When RbMgLiTe2 (I-4m2) is calculated with DFT-PBEsol, the static dielectric constant is 10.
When Ba2SbBr (R-3m) is calculated with DFT-PBEsol (remark: doubtful), the static dielectric constant is 16.
We ran DFT (r2SCAN) on zinc-blende AlP and found that its static dielectric constant is 9. When it is measured, the static permittivity is 9.8 (zincblende).
When YAgS2 (C2/m) is calculated with DFT-PBEsol, the static dielectric constant is 14.
We ran DFT-PBEsol on LiCuSO4 (I-4) and found that its static dielectric constant is 6.
When LiTaTe2 (P63/mmc) is calculated with DFT-PBEsol (remark: doubtful), the static dielectric constant is 19.
We ran DFT-PBEsol on CsGeO6I (P312) and found that its static dielectric constant is 8.
When Cd3BeS2Te2 (Pmm2) is calculated with DFT-PBEsol (remark: doubtful), the static dielectric constant is 13.